First-principles data

[B2GP-PLYP-D3(BJ)//ωB97X-D3(BJ)] the gas-phase dissociative ionization e⁻ + Mg(OEt)2 → Mg(OEt)⁺ + OEt + 2 e⁻ (remark: not checked against measurements; a structure keeps a stray imaginary mode): thermochemical reaction threshold ΔE(0 K) = 11.33 eV
[HSE06 on r2SCAN+rVV10 geometries] wurtzite-type GaN with lanthanum substituted on 16.7% of the cation sites, (0001) epitaxial film, +1% biaxial strain, alloy modeled by one Ga40La8N48 SQS, polarization reversal of 48 formula units along the lowest path found without constraints: computed bandgap energy (at the transition state) = 2.38 eV